r²SCAN+rVV10 predicts that Ba2AlSbSe5 in Cmc2_1, orthorhombic has an elastic stiffness constant C11 of 84.0 GPa, an elastic stiffness constant C12 of 24.2 GPa, an elastic stiffness constant C13 of 32.6 GPa, an elastic stiffness constant C22 of 59.7 GPa, an elastic stiffness constant C23 of 30.4 GPa and an elastic stiffness constant C33 of 53.5 GPa.
DFT-r2SCAN predicts that V8Ga in Fmmm, orthorhombic has a Js of 0.14 T and a spin polarisation P(EF) of -12 %.